DFT results

Q: What does r2SCAN+rVV10 give for a short-circuited Pt(001)/BaTiO3(001)/Pt(001) capacitor with a tetragonal P4mm film (17 cation planes thick, ending in TiO2, fcc Pt strained to fit the film, abrupt single-domain model, with Al in place of all the outermost cations at its top interface, polarized toward the top interface, reached by spontaneous reversal from the opposite polarity, planes counted from the interface that the polarization points away from) (remark: not checked against measurements)?
A: The layer-averaged cation Bader charge (cation layer 13) is 2.30 e, the layer-averaged cation Bader charge (cation layer 14) is 1.56 e, the layer-averaged cation Bader charge (cation layer 15) is 2.30 e, the layer-averaged cation Bader charge (cation layer 16) is 1.56 e and the layer-averaged cation Bader charge (cation layer 17) is 2.49 e.

Task: estimate the r2SCAN+rVV10 result for a shorted capacitor of tetragonal (P4mm) PbZr0.5Ti0.5O3 (001) between Pd(001) electrodes (17 cation planes thick, ending in PbO, ordered alloy, fcc Pd strained to fit the film, single domain, planes counted from the interface that the polarization points away from) (remark: not checked against measurements; an interface reacted).
Answer: layer-averaged cation Bader charge (cation layer 13) 1.40 e, layer-averaged cation Bader charge (cation layer 14) 2.45 e, layer-averaged cation Bader charge (cation layer 15) 1.40 e, layer-averaged cation Bader charge (cation layer 16) 2.44 e and layer-averaged cation Bader charge (cation layer 17) 1.02 e